Relaxed structures from a DFT study of Si on C's site near the interface of nitrided SiO2 on 4H-SiC(11-20)

They can include metastable forms and reference structures, such as a clean host or a free molecule. Learned potentials proposed many of the starting structures, and made any amorphous part.

A periodic cell (C135H8N24O120Si215, charge +1, net moment 1 μB), relaxed in HSE06:
502
Lattice="10.6618 10.0772 0 -10.6618 10.0772 0 0.2082 1.0451 27.3764" pbc="T T T"
C -7.937 12.207 0.548
Si 0.947 2.879 0.632
Si -8.028 10.24 0.589
Si 2.626 10.262 0.593
C 2.72 12.214 0.568
Si 0.95 12.963 0.641
Si 4.594 5.288 0.69
Si -0.72 5.39 0.673
Si -4.464 7.811 0.713
Si 6.205 7.824 0.706
C -4.359 9.685 0.707
C 6.302 9.694 0.705
Si -2.65 10.479 0.727
Si 8.014 10.481 0.726
Si -0.695 15.467 0.672
N 0.863 4.642 0.849
Si 0.932 7.853 0.765
Si -4.397 12.926 0.781
Si 6.259 12.928 0.789
Si 4.586 15.355 0.784
Si 0.945 17.916 0.777
N -4.456 4.599 0.904
N -6.03 7.025 0.915
N 4.631 7.038 0.891
N -0.648 7.136 0.907
N -9.652 9.601 0.86
N 1.002 9.611 0.857
N -2.815 12.225 0.921
N 7.843 12.226 0.92
N -4.448 14.682 0.881
N 0.885 14.722 0.855
N -0.64 17.213 0.907
C 0.035 2.124 2.129
C 3.577 4.643 2.113
C -1.742 4.665 2.112
C 7.215 7.174 2.144
C -7.038 9.634 2.114
C 3.614 9.681 2.116
C 0.04 12.208 2.135
C -1.708 14.741 2.108
Si 0.073 0.231 2.17
Si -1.757 2.773 2.175
Si -3.51 5.281 2.197
Si 1.817 5.288 2.172
C -3.455 7.165 2.153
C 1.879 7.166 2.216
Si -7.01 7.735 2.207
Si -1.685 7.801 2.177
Si 3.648 7.789 2.171
C -1.699 9.701 2.158
C 8.962 9.701 2.156
Si -5.287 10.329 2.201
Si 0.072 10.324 2.168
Si 5.377 10.35 2.199
C -5.32 12.219 2.246
Si -7.081 12.81 2.178
Si 3.578 12.821 2.204
Si -1.749 12.853 2.175
C 3.581 14.715 2.227
Si 1.819 15.346 2.208
Si -3.464 15.363 2.16
C 1.878 17.224 2.226
Si -1.673 17.875 2.179
C 5.343 12.226 2.252
Si 4.601 5.383 3.509
Si 0.907 2.725 3.714
C 0.903 4.637 3.714
Si -0.886 5.287 3.701
C -0.834 7.184 3.748
C 4.539 7.244 3.717
Si -4.361 7.784 3.729
Si 0.947 7.822 3.73
Si 6.322 7.83 3.717
C -9.738 9.661 3.74
C -4.37 9.672 3.722
C 0.936 9.7 3.739
C 6.296 9.711 3.727
Si -7.959 10.235 3.676
Si -2.591 10.322 3.732
Si 2.721 10.301 3.708
Si 8.076 10.334 3.732
C -7.997 12.117 3.672
C 2.691 12.195 3.731
Si 0.915 12.828 3.724
C -4.328 14.739 3.723
Si -0.842 15.355 3.722
C -4.379 4.659 3.762
C -6.143 7.168 3.77
C -2.6 12.226 3.75
C 8.066 12.234 3.753
Si -4.392 12.836 3.754
Si 6.27 12.844 3.765
C 0.932 14.719 3.751
Si 4.491 15.346 3.765
C -0.837 17.253 3.751
Si 0.951 17.851 3.755
Si 0.06 0.224 5.284
C 0.051 2.125 5.275
Si -1.724 2.759 5.291
Si 3.645 4.597 5.283
C -1.724 4.653 5.274
Si -3.507 5.281 5.293
Si 1.53 5.379 5.285
C -3.485 7.173 5.277
C 1.812 7.21 5.287
C 7.167 7.19 5.274
Si -7.043 7.782 5.292
Si -1.715 7.802 5.287
Si 3.638 7.792 5.288
C -7.051 9.679 5.263
C -1.717 9.688 5.278
C 3.615 9.681 5.264
C 8.944 9.689 5.277
Si -5.244 10.266 5.273
Si 0.057 10.323 5.285
Si 5.398 10.322 5.272
C -5.249 12.156 5.287
C 0.045 12.213 5.277
C 5.38 12.214 5.29
Si -7.094 12.508 5.264
Si -1.729 12.838 5.291
Si 3.598 12.828 5.277
C -1.728 14.728 5.272
C 3.602 14.715 5.292
Si 1.825 15.343 5.287
Si -3.497 15.375 5.286
C 1.84 17.239 5.289
Si -1.712 17.876 5.286
Si 0.931 2.73 6.822
C -4.389 4.649 6.829
Si -0.877 5.284 6.841
C -6.157 7.166 6.83
C -0.828 7.175 6.826
Si -4.38 7.785 6.819
Si 0.94 7.825 6.846
Si 6.303 7.833 6.824
C -9.729 9.661 6.829
C -4.379 9.669 6.821
C 0.945 9.7 6.831
C 6.286 9.708 6.814
Si -7.957 10.258 6.845
Si -2.606 10.317 6.822
Si 2.724 10.323 6.817
Si 8.062 10.328 6.819
C -2.616 12.212 6.831
C 2.715 12.212 6.82
C 8.051 12.22 6.829
Si -4.394 12.829 6.832
Si 0.938 12.833 6.819
Si 6.269 12.838 6.825
C 0.94 14.72 6.824
Si 4.493 15.348 6.827
Si -0.832 15.353 6.818
C -0.832 17.244 6.821
Si 0.944 17.855 6.823
C 0.91 4.636 6.856
C 4.525 7.243 6.871
C -7.972 12.135 6.863
C -4.343 14.728 6.853
Si 4.601 5.388 7.066
C -3.489 7.169 8.349
C 0.047 2.129 8.361
Si -1.729 2.753 8.373
C -1.736 4.643 8.372
C 3.603 4.648 8.449
Si -3.509 5.279 8.368
Si 1.831 5.293 8.385
C 1.845 7.184 8.355
C 7.179 7.178 8.352
Si -7.044 7.781 8.372
Si -1.718 7.8 8.364
Si 3.615 7.837 8.394
C -7.047 9.665 8.37
C -1.717 9.687 8.359
C 3.607 9.712 8.368
C 8.944 9.687 8.358
Si -5.275 10.31 8.352
Si 0.057 10.324 8.379
Si 5.39 10.33 8.354
C -5.284 12.209 8.356
C 0.052 12.212 8.36
C 5.38 12.219 8.355
Si -7.056 12.824 8.379
Si -1.723 12.833 8.372
Si 3.603 12.836 8.367
C -1.704 14.72 8.367
C 3.606 14.723 8.362
Si -3.461 15.362 8.388
Si 1.83 15.35 8.361
C 1.84 17.243 8.352
Si -1.708 17.875 8.358
Si 0.056 20.386 8.376
Si 0.933 2.751 9.905
C -4.391 4.649 9.899
C 0.936 4.643 9.902
Si -0.841 5.276 9.909
C -6.147 7.17 9.905
C -0.819 7.171 9.886
C 4.513 7.182 9.916
Si -4.375 7.798 9.885
Si 0.956 7.8 9.898
Si 6.291 7.804 9.89
C -9.713 9.681 9.92
C -4.382 9.687 9.879
C 0.948 9.688 9.923
C 6.279 9.691 9.878
Si -7.938 10.309 9.913
Si -2.606 10.319 9.9
Si 2.721 10.328 9.916
Si 8.056 10.318 9.899
C -7.95 12.208 9.918
C -2.62 12.212 9.908
C 2.71 12.218 9.913
C 8.041 12.211 9.908
Si -4.395 12.84 9.894
Si 0.932 12.833 9.905
Si 6.265 12.84 9.892
C -4.385 14.731 9.906
C 0.944 14.719 9.897
Si -0.827 15.352 9.906
Si 4.497 15.354 9.899
C -0.817 17.247 9.886
Si 0.96 17.868 9.889
Si 4.5 5.283 9.96
C 0.041 2.128 11.435
C -1.739 4.639 11.444
Si -3.512 5.286 11.437
Si 1.833 5.267 11.439
C -3.48 7.182 11.408
C 1.854 7.174 11.411
C 7.183 7.183 11.412
Si -7.027 7.796 11.447
Si -1.695 7.8 11.423
C -1.72 9.692 11.436
C 8.943 9.691 11.435
Si -5.262 10.323 11.412
Si 5.399 10.325 11.413
C -5.281 12.225 11.419
C 0.041 12.206 11.435
C 5.38 12.225 11.417
C -1.735 14.718 11.443
C 3.62 14.733 11.431
Si 1.837 15.344 11.427
Si -3.505 15.364 11.446
C 1.855 17.25 11.406
Si -1.692 17.877 11.421
Si -1.743 2.744 11.46
C 3.618 4.654 11.469
Si 3.633 7.803 11.46
C -7.047 9.694 11.453
C 3.612 9.699 11.454
Si 0.056 10.31 11.477
Si -7.07 12.839 11.467
Si -1.742 12.823 11.461
Si 3.592 12.843 11.457
Si 0.058 20.384 11.474
C -0.768 7.17 12.945
C -4.365 9.693 12.945
C 6.297 9.693 12.946
C -0.766 17.247 12.944
Si 0.888 2.718 13.005
C 0.928 4.623 12.973
Si -0.819 5.284 12.955
Si 4.481 5.29 13.018
C -6.103 7.171 13.006
C 4.558 7.174 13.018
Si -4.338 7.797 12.965
Si 0.998 7.79 12.966
Si 6.324 7.798 12.971
Si -7.954 10.336 13
Si -2.589 10.3 13.005
Si 2.706 10.34 13.001
Si 8.074 10.299 13.004
C -7.998 12.22 13.038
C -2.643 12.204 13.032
C 2.665 12.223 13.032
C 8.019 12.203 13.031
Si -4.411 12.848 12.975
Si 0.889 12.798 13.003
Si 6.25 12.848 12.971
C -4.394 14.739 13.017
C 0.932 14.701 12.966
C 6.266 14.738 13.009
Si -0.814 15.361 12.953
Si 4.482 15.367 12.99
Si 1.001 17.866 12.961
C 0.952 9.678 13.072
C 0.953 19.754 13.069
N 2.019 7.104 14.223
N -5.442 12.218 14.241
N 5.221 12.219 14.24
N 2.021 17.182 14.218
N -0.092 2.001 14.309
N 3.487 4.624 14.319
N -3.332 7.138 14.255
N -1.648 9.578 14.334
N 9.014 9.577 14.333
N -0.09 12.08 14.308
N 3.491 14.703 14.296
N -3.329 17.215 14.258
Si 1.881 5.373 14.405
Si -1.723 7.817 14.421
Si -5.314 10.457 14.364
Si 5.347 10.459 14.364
Si 1.884 15.45 14.396
Si -1.719 17.893 14.421
Si -1.67 2.767 14.526
C -1.664 4.67 14.537
Si -3.419 5.383 14.455
Si -7.07 7.822 14.468
Si 3.588 7.826 14.477
C -7.009 9.687 14.471
C 3.65 9.691 14.473
Si -1.667 12.845 14.526
Si -7.02 12.95 14.47
Si 3.644 12.953 14.461
C -1.659 14.748 14.536
Si -3.413 15.46 14.461
Si -0.064 10.331 14.559
Si -0.063 20.406 14.557
H -7.517 10.04 15.377
H 3.144 10.049 15.378
O -4.317 10.124 15.577
O 6.341 10.12 15.578
O 0.913 5.164 15.716
O -1.019 7.114 15.728
O 0.921 15.24 15.71
O -1.013 17.19 15.727
O -4.201 4.946 15.796
H 8.414 12.349 15.792
H -2.245 12.35 15.793
O -4.197 15.022 15.802
Si -0.684 5.508 15.907
O -6.486 7.322 15.894
O 4.168 7.327 15.905
Si -0.676 15.584 15.904
O -7.506 12.597 15.997
O 3.152 12.605 15.987
O 0.438 9.909 16.076
O 0.441 19.979 16.072
O 4.157 4.681 17.116
O 4.156 14.761 17.109
Si -4.282 10.02 17.16
Si 6.381 10.019 17.161
Si -4.926 15.132 17.221
Si 5.734 15.134 17.217
O -1.12 5.074 17.399
Si -6.037 7.597 17.419
Si 4.627 7.598 17.428
Si -7.323 13.4 17.412
Si 3.338 13.403 17.405
O -1.114 15.149 17.396
O -5.543 9.122 17.604
O 5.123 9.122 17.613
O -2.911 9.338 17.598
O 7.753 9.336 17.596
Si 0.528 9.977 17.711
Si 0.526 20.054 17.707
O -4.835 6.57 17.756
O 5.829 6.569 17.758
O -4.264 11.493 17.768
O 6.403 11.493 17.765
O 0.395 1.45 18.104
O 1.904 3.575 18.076
O 0.407 11.524 18.121
O 1.905 13.655 18.073
O -4.254 14.08 18.235
O 6.407 14.082 18.23
O -8.722 9.43 18.269
O 1.94 9.42 18.265
O 3.411 17.413 18.446
O 3.419 7.334 18.462
O -6.44 12.592 18.509
O 4.223 12.591 18.498
O -0.599 9.165 18.555
O -0.597 19.24 18.554
Si -4.833 12.651 18.708
Si 5.83 12.651 18.702
Si 0.938 2.663 18.999
Si -0.791 5.027 18.979
Si -2.146 9.291 19.011
Si 8.517 9.29 19.01
Si 0.946 12.747 19.006
Si -0.788 15.106 18.977
O 0.433 6.037 19.321
Si -7.926 8.502 19.334
Si 2.735 8.502 19.34
O 0.435 16.117 19.316
O -0.35 3.538 19.418
O -0.346 13.618 19.42
O -2.766 8.028 19.798
O -2.767 18.107 19.799
O -2.046 5.497 19.895
O -2.406 10.594 19.947
O 8.256 10.594 19.943
O -2.044 15.576 19.891
O -6.721 9.296 20.054
O 3.931 9.309 20.06
O -4.353 12.419 20.214
O 6.309 12.42 20.209
O -8.876 12.229 20.269
O 1.801 12.255 20.28
O 1.781 7.9 20.501
O 1.785 17.976 20.497
Si 0.658 6.779 20.744
Si 0.659 16.857 20.74
Si -2.229 6.864 20.763
Si -2.227 16.942 20.762
Si -3.464 11.293 20.959
Si 7.199 11.295 20.955
O -0.763 7.39 21.235
O -0.761 17.47 21.23
O -4.531 10.165 21.447
O 6.131 10.167 21.444
Si -6.109 9.778 21.462
Si 4.552 9.787 21.465
Si -8.33 11.899 21.735
Si 2.344 11.92 21.746
O -6.938 11.107 21.819
O 3.729 11.117 21.83
O 1.035 5.707 21.903
O 1.032 15.782 21.897
O -3.201 6.625 22.021
O -3.196 16.7 22.022
O -2.618 12.051 22.118
O 8.047 12.051 22.113
O -6.354 8.591 22.53
O 4.308 8.598 22.532
O -9.497 11.035 22.465
O 1.169 11.062 22.472
O -8.026 13.229 22.609
O 2.657 13.244 22.628
O -0.977 4.115 22.661
O -0.984 14.194 22.66
O -3.662 14.306 22.947
O 7.003 14.303 22.937
Si -2.34 3.281 23.034
Si -2.344 13.359 23.039
Si 0.188 5.152 23.169
Si 0.182 15.232 23.163
Si -3.823 5.802 23.28
Si -3.82 15.884 23.285
O -5.357 6.315 23.547
O 5.308 6.322 23.55
Si -5.726 7.888 23.832
Si 4.939 7.896 23.833
O -0.468 6.359 23.99
O -0.472 16.445 23.977
O -4.276 8.536 24.066
O 6.391 8.54 24.061
Si -9.654 10.838 24.058
Si 1.016 10.855 24.064
Si 2.317 3.375 24.175
O 1.222 4.541 24.241
Si 2.319 13.472 24.19
O 1.208 14.623 24.241
O -0.531 10.731 24.442
O 10.123 10.725 24.434
O -8.778 9.581 24.53
O 1.895 9.597 24.526
O -2.094 12.862 24.567
O 8.568 12.863 24.563
O -2.97 5.992 24.655
O -2.966 16.076 24.66
O -9.025 12.13 24.803
O 1.647 12.142 24.815
O -1.778 8.259 25.048
O -3.104 10.52 25.028
O 7.555 10.525 25.03
O -1.773 18.342 25.048
Si -1.566 6.662 25.108
O -6.666 8.227 25.12
O 4.003 8.242 25.124
O -7.049 13.776 25.069
O 3.599 13.822 25.096
Si -1.559 16.744 25.109
Si -3.232 8.932 25.199
Si 7.434 8.936 25.195
Si -1.775 11.414 25.192
Si 8.886 11.415 25.19
Si -7.821 9.171 25.76
Si 2.844 9.186 25.76
O -1.138 6.132 26.58
O -3.749 8.4 26.629
O 6.916 8.402 26.624
O -7.277 10.489 26.606
O 3.382 10.5 26.615
Si -6.607 14.056 26.588
Si 4.041 14.072 26.622
O -1.116 16.215 26.576
H 0.409 3.615 26.779
O 4.15 5.614 26.754
O 1.891 8.38 26.796
O -1.5 11.406 26.781
O 9.163 11.41 26.778
O -5.064 13.535 26.836
O 5.589 13.549 26.841
H 0.413 13.699 26.786
O 1.896 18.447 26.802
O 4.112 15.695 26.854
H -4.689 11.075 27.192
H 5.973 11.086 27.19

A periodic cell (C135H8N24O120Si215), relaxed in HSE06:
502
Lattice="10.6618 10.0772 0 -10.6618 10.0772 0 0.2082 1.0451 27.3764" pbc="T T T"
Si 0.947 2.881 0.639
Si -8.027 10.243 0.597
Si 2.626 10.257 0.602
C -7.936 12.207 0.553
C 2.72 12.211 0.571
Si 0.952 12.963 0.644
Si 4.591 5.285 0.708
Si -0.721 5.387 0.68
Si -4.468 7.811 0.716
Si 6.203 7.819 0.713
C -4.361 9.686 0.708
C 6.301 9.691 0.709
Si -2.651 10.479 0.732
Si 8.012 10.479 0.733
Si -0.689 15.467 0.675
N 0.863 4.643 0.849
Si 0.933 7.847 0.777
Si -4.397 12.927 0.788
Si 6.257 12.926 0.791
Si 4.582 15.354 0.785
Si 0.945 17.919 0.782
N -4.464 4.597 0.901
N -6.035 7.025 0.914
N 4.629 7.038 0.891
N -0.651 7.135 0.908
N -9.651 9.603 0.862
N 1.002 9.608 0.858
N -2.814 12.225 0.921
N 7.841 12.223 0.92
N -4.446 14.682 0.885
N 0.891 14.723 0.853
N -0.639 17.214 0.908
C 0.034 2.124 2.131
C 3.577 4.643 2.126
C -1.757 4.665 2.107
C 7.216 7.172 2.146
C -7.038 9.636 2.118
C 3.613 9.675 2.12
C 0.042 12.209 2.134
C -1.701 14.742 2.104
Si 0.074 0.235 2.174
Si -1.758 2.776 2.176
Si -3.514 5.279 2.193
Si 1.809 5.281 2.193
C -3.46 7.163 2.151
C 1.876 7.163 2.225
Si -7.011 7.737 2.21
Si -1.688 7.799 2.18
Si 3.648 7.777 2.184
C -1.7 9.7 2.156
C 8.963 9.7 2.159
Si -5.286 10.331 2.206
Si 0.072 10.323 2.171
Si 5.375 10.345 2.204
Si -7.081 12.815 2.189
Si 3.578 12.819 2.208
Si -1.746 12.853 2.176
C 3.579 14.714 2.228
Si 1.82 15.346 2.21
Si -3.458 15.358 2.167
C 1.878 17.224 2.228
Si -1.674 17.875 2.182
C -5.317 12.218 2.25
C 5.342 12.223 2.253
Si 4.617 5.359 3.543
Si 0.908 2.744 3.718
C 0.861 4.645 3.707
Si -0.889 5.282 3.699
C -0.844 7.186 3.747
C 4.541 7.235 3.723
Si -4.362 7.782 3.729
Si 0.938 7.821 3.745
Si 6.317 7.824 3.722
C -9.736 9.663 3.742
C -4.367 9.668 3.722
C 0.93 9.705 3.737
C 6.296 9.707 3.73
Si -7.957 10.245 3.683
Si -2.59 10.321 3.734
Si 2.717 10.296 3.712
Si 8.075 10.333 3.736
C -7.994 12.123 3.68
C 2.692 12.194 3.733
Si 0.917 12.827 3.726
C -4.306 14.737 3.717
Si -0.839 15.354 3.723
C -4.383 4.658 3.761
C -6.144 7.166 3.77
C -2.593 12.224 3.75
C 8.065 12.233 3.754
Si -4.385 12.837 3.76
Si 6.27 12.843 3.767
C 0.935 14.718 3.751
Si 4.491 15.345 3.766
C -0.835 17.252 3.752
Si 0.951 17.854 3.758
Si 0.061 0.23 5.285
C 0.05 2.128 5.276
Si -1.723 2.765 5.291
Si 3.601 4.617 5.286
C -1.736 4.654 5.275
Si -3.508 5.279 5.293
Si 1.578 5.359 5.282
C -3.49 7.171 5.278
C 1.794 7.231 5.288
C 7.171 7.187 5.276
Si -7.043 7.784 5.293
Si -1.719 7.798 5.288
Si 3.62 7.777 5.289
C -7.048 9.677 5.264
C -1.718 9.687 5.279
C 3.614 9.678 5.266
C 8.946 9.689 5.279
Si -5.237 10.267 5.274
Si 0.056 10.323 5.286
Si 5.394 10.317 5.274
C -5.234 12.141 5.289
C 0.048 12.213 5.279
C 5.379 12.211 5.291
Si -7.064 12.54 5.266
Si -1.725 12.837 5.292
Si 3.598 12.826 5.278
C -1.719 14.726 5.274
C 3.602 14.713 5.293
Si 1.826 15.343 5.287
Si -3.49 15.368 5.289
C 1.84 17.239 5.29
Si -1.713 17.875 5.287
Si 0.934 2.75 6.819
C -4.394 4.648 6.83
Si -0.878 5.28 6.845
C -6.159 7.165 6.831
C -0.837 7.176 6.828
Si -4.381 7.784 6.82
Si 0.932 7.824 6.832
Si 6.299 7.826 6.823
C -9.726 9.663 6.83
C -4.377 9.665 6.824
C 0.94 9.703 6.836
C 6.287 9.705 6.815
Si -7.954 10.268 6.84
Si -2.605 10.316 6.822
Si 2.722 10.318 6.816
Si 8.061 10.328 6.819
C -2.608 12.21 6.834
C 2.717 12.21 6.822
C 8.05 12.219 6.829
Si -4.386 12.831 6.828
Si 0.94 12.832 6.82
Si 6.269 12.837 6.825
C 0.944 14.719 6.826
Si 4.492 15.347 6.828
Si -0.828 15.352 6.819
C -0.829 17.244 6.822
Si 0.945 17.858 6.823
C 0.872 4.646 6.864
C 4.528 7.234 6.867
C -7.968 12.141 6.859
C -4.317 14.727 6.865
Si 4.619 5.362 7.035
C 1.842 7.184 8.349
Si -5.274 10.311 8.349
C 0.047 2.129 8.36
Si -1.73 2.757 8.372
C -1.751 4.644 8.377
C 3.606 4.648 8.44
Si -3.513 5.277 8.371
Si 1.826 5.287 8.364
C -3.493 7.168 8.352
C 7.182 7.177 8.352
Si -7.044 7.783 8.37
Si -1.72 7.798 8.36
Si 3.616 7.826 8.384
C -7.046 9.666 8.369
C -1.717 9.687 8.362
C 3.607 9.706 8.367
C 8.945 9.687 8.358
Si 0.057 10.324 8.378
Si 5.389 10.326 8.351
C -5.281 12.209 8.355
C 0.055 12.212 8.363
C 5.38 12.216 8.356
Si -7.056 12.829 8.371
Si -1.719 12.834 8.372
Si 3.603 12.834 8.366
C -1.693 14.721 8.374
C 3.605 14.722 8.364
Si -3.451 15.358 8.384
Si 1.831 15.35 8.361
C 1.84 17.243 8.354
Si -1.708 17.875 8.357
Si 0.057 20.39 8.373
Si 0.933 2.753 9.9
C -4.397 4.648 9.903
C 0.936 4.644 9.899
Si -0.842 5.274 9.902
Si 4.499 5.28 9.947
C -6.149 7.17 9.906
C -0.82 7.17 9.886
C 4.514 7.18 9.914
Si -4.376 7.798 9.884
Si 0.957 7.796 9.889
Si 6.291 7.801 9.885
C -9.712 9.682 9.92
C -4.382 9.687 9.88
C 0.948 9.686 9.924
C 6.279 9.689 9.878
Si -7.937 10.312 9.909
Si -2.606 10.319 9.898
Si 2.721 10.324 9.912
Si 8.056 10.317 9.897
C -7.949 12.208 9.917
C -2.618 12.212 9.909
C 2.712 12.215 9.915
C 8.04 12.21 9.909
Si -4.394 12.84 9.89
Si 0.934 12.832 9.904
Si 6.264 12.839 9.89
C -4.382 14.731 9.906
C 0.948 14.719 9.901
Si -0.822 15.351 9.906
Si 4.496 15.353 9.899
C -0.815 17.247 9.888
Si 0.961 17.869 9.888
C 0.042 2.127 11.434
C -1.74 4.639 11.444
Si -3.512 5.284 11.435
Si 1.833 5.266 11.431
C -3.48 7.181 11.408
C 1.854 7.174 11.408
C 7.184 7.182 11.412
Si -7.027 7.796 11.446
Si -1.694 7.799 11.419
C -1.72 9.691 11.436
C 8.943 9.69 11.435
Si -5.262 10.323 11.409
Si 5.399 10.323 11.41
C -5.28 12.225 11.418
C 0.042 12.205 11.436
C 5.38 12.223 11.418
C -1.733 14.717 11.445
C 3.62 14.732 11.434
Si 1.839 15.344 11.428
Si -3.505 15.363 11.442
C 1.856 17.25 11.408
Si -1.692 17.876 11.419
Si -1.742 2.744 11.457
C 3.619 4.654 11.465
Si 3.634 7.801 11.453
C -7.047 9.694 11.452
C 3.613 9.697 11.453
Si 0.057 10.308 11.474
Si -7.069 12.84 11.461
Si -1.741 12.823 11.459
Si 3.592 12.842 11.455
Si 0.058 20.385 11.471
C -0.768 7.169 12.945
C -4.364 9.692 12.945
C 6.297 9.692 12.946
C -0.765 17.247 12.945
Si 0.889 2.718 13.001
C 0.929 4.623 12.971
Si -0.818 5.283 12.951
Si 4.481 5.289 13.011
C -6.102 7.171 13.007
C 4.559 7.173 13.016
Si -4.338 7.797 12.963
Si 1 7.788 12.961
Si 6.325 7.797 12.967
Si -7.954 10.336 12.997
Si -2.588 10.299 13.002
Si 2.707 10.338 12.998
Si 8.074 10.298 13.001
C -7.998 12.22 13.037
C -2.642 12.204 13.033
C 2.665 12.222 13.033
C 8.019 12.203 13.031
Si -4.411 12.848 12.972
Si 0.89 12.797 13.001
Si 6.25 12.847 12.97
C -4.394 14.738 13.017
C 0.932 14.701 12.968
C 6.266 14.737 13.01
Si -0.814 15.361 12.951
Si 4.483 15.366 12.989
Si 1.002 17.865 12.96
C 0.953 9.677 13.072
C 0.954 19.754 13.07
N 2.019 7.104 14.222
N -5.442 12.218 14.242
N 5.221 12.218 14.241
N 2.021 17.182 14.22
N -0.091 2.001 14.309
N 3.488 4.624 14.318
N -3.331 7.138 14.256
N -1.648 9.577 14.335
N 9.014 9.577 14.334
N -0.089 12.08 14.309
N 3.491 14.702 14.299
N -3.329 17.215 14.259
Si 1.881 5.372 14.401
Si -1.722 7.816 14.418
Si -5.314 10.458 14.36
Si 5.347 10.458 14.36
Si 1.885 15.45 14.395
Si -1.719 17.893 14.418
Si -1.669 2.766 14.523
C -1.663 4.669 14.536
Si -3.417 5.383 14.453
Si -7.07 7.822 14.466
Si 3.589 7.825 14.472
C -7.009 9.687 14.47
C 3.651 9.69 14.472
Si -1.667 12.844 14.524
Si -7.02 12.95 14.465
Si 3.644 12.952 14.458
C -1.659 14.747 14.537
Si -3.413 15.46 14.458
Si -0.064 10.331 14.556
Si -0.063 20.407 14.554
H -7.517 10.041 15.375
H 3.144 10.048 15.376
O -4.32 10.124 15.578
O 6.339 10.121 15.579
O 0.915 5.164 15.715
O -1.019 7.114 15.728
O 0.921 15.24 15.711
O -1.014 17.19 15.728
O -4.198 4.947 15.798
H -2.244 12.351 15.792
H 8.417 12.35 15.791
O -4.195 15.024 15.803
Si -0.682 5.507 15.903
O -6.488 7.325 15.896
O 4.166 7.329 15.905
Si -0.676 15.584 15.901
O -7.507 12.598 15.995
O 3.153 12.605 15.988
O 0.437 9.911 16.077
O 0.439 19.983 16.073
O 4.157 4.682 17.117
O 4.156 14.762 17.112
Si -4.282 10.021 17.159
Si 6.38 10.019 17.16
Si -4.926 15.133 17.219
Si 5.735 15.135 17.215
O -1.117 5.074 17.399
Si -6.037 7.599 17.419
Si 4.625 7.599 17.426
Si -7.323 13.401 17.408
Si 3.338 13.403 17.403
O -1.113 15.149 17.396
O -5.541 9.122 17.61
O 5.122 9.123 17.616
O -2.91 9.34 17.599
O 7.753 9.338 17.597
Si 0.527 9.98 17.71
Si 0.525 20.056 17.706
O -4.836 6.57 17.759
O 5.826 6.569 17.76
O -4.263 11.493 17.769
O 6.402 11.493 17.767
O 0.396 1.451 18.11
O 1.906 3.576 18.077
O 0.406 11.526 18.125
O 1.907 13.655 18.075
O -4.255 14.082 18.235
O 6.406 14.083 18.231
O -8.723 9.431 18.269
O 1.938 9.423 18.267
O 3.413 17.416 18.45
O 3.418 7.337 18.463
O -6.44 12.592 18.506
O 4.223 12.592 18.498
O -0.599 9.167 18.558
O -0.598 19.243 18.556
Si -4.834 12.652 18.706
Si 5.829 12.652 18.702
Si 0.941 2.665 19.002
Si -0.789 5.03 18.977
Si -2.147 9.293 19.012
Si 8.516 9.293 19.01
Si 0.948 12.748 19.009
Si -0.786 15.108 18.975
O 0.435 6.04 19.321
Si -7.926 8.505 19.335
Si 2.734 8.504 19.341
O 0.436 16.121 19.314
O -0.347 3.541 19.42
O -0.343 13.622 19.422
O -2.767 8.03 19.798
O -2.767 18.109 19.799
O -2.044 5.499 19.893
O -2.408 10.595 19.948
O 8.256 10.596 19.944
O -2.042 15.579 19.891
O -6.725 9.303 20.056
O 3.93 9.311 20.062
O -4.356 12.421 20.213
O 6.308 12.422 20.209
O -8.872 12.234 20.274
O 1.802 12.256 20.284
O 1.781 7.902 20.503
O 1.785 17.979 20.499
Si 0.657 6.781 20.746
Si 0.659 16.859 20.74
Si -2.23 6.865 20.763
Si -2.227 16.944 20.762
Si -3.465 11.296 20.96
Si 7.198 11.298 20.956
O -0.764 7.394 21.233
O -0.76 17.474 21.228
O -4.532 10.167 21.447
O 6.131 10.169 21.444
Si -6.11 9.781 21.465
Si 4.552 9.787 21.468
Si -8.329 11.904 21.742
O -6.938 11.11 21.824
O 3.73 11.119 21.832
Si 2.343 11.92 21.752
O 1.032 5.71 21.904
O 1.03 15.782 21.895
O -3.202 6.625 22.019
O -3.196 16.702 22.022
O -2.62 12.055 22.116
O 8.046 12.054 22.113
O -6.355 8.591 22.528
O 4.309 8.597 22.532
O -9.496 11.038 22.468
O 1.17 11.06 22.474
O -8.024 13.233 22.615
O 2.655 13.245 22.632
O -0.977 4.117 22.663
O -0.984 14.196 22.659
O -3.662 14.309 22.945
O 7.003 14.306 22.937
Si -2.34 3.284 23.038
Si -2.345 13.362 23.04
Si 0.186 5.155 23.172
Si 0.18 15.235 23.164
Si -3.823 5.805 23.283
Si -3.819 15.887 23.288
O -5.358 6.317 23.546
O 5.308 6.323 23.55
Si -5.727 7.89 23.834
Si 4.938 7.897 23.838
O -0.473 6.363 23.988
O -0.474 16.451 23.972
O -4.277 8.537 24.062
O 6.39 8.541 24.063
Si -9.654 10.841 24.064
Si 1.013 10.855 24.069
Si 2.319 3.381 24.183
O 1.222 4.546 24.242
Si 2.317 13.473 24.196
O 1.208 14.627 24.24
O -0.536 10.733 24.437
O 10.122 10.73 24.434
O -8.776 9.586 24.531
O 1.894 9.599 24.53
O -2.096 12.863 24.566
O 8.567 12.864 24.565
O -2.97 5.994 24.654
O -2.962 16.077 24.659
O -9.027 12.135 24.805
O 1.64 12.146 24.816
O -1.782 8.262 25.046
O -3.108 10.522 25.019
O 7.554 10.526 25.021
O -1.775 18.345 25.043
Si -1.566 6.665 25.114
O -6.668 8.231 25.119
O 3.998 8.243 25.123
O -7.048 13.781 25.075
O 3.597 13.821 25.099
Si -1.556 16.749 25.11
Si -3.236 8.935 25.201
Si 7.432 8.938 25.199
Si -1.779 11.414 25.194
Si 8.884 11.416 25.195
Si -7.822 9.176 25.766
Si 2.841 9.186 25.769
O -1.136 6.133 26.579
O -3.758 8.404 26.626
O 6.918 8.406 26.626
O -7.277 10.493 26.607
O 3.38 10.502 26.616
Si -6.607 14.059 26.6
Si 4.039 14.069 26.628
O -1.106 16.219 26.572
H 0.414 3.614 26.781
O 4.152 5.615 26.762
O 1.887 8.38 26.799
O -1.506 11.404 26.779
O 9.158 11.405 26.78
O -5.063 13.535 26.839
O 5.587 13.547 26.841
H 0.417 13.701 26.786
O 1.894 18.45 26.803
O 4.107 15.694 26.854
H -4.692 11.079 27.195
H 5.97 11.083 27.195
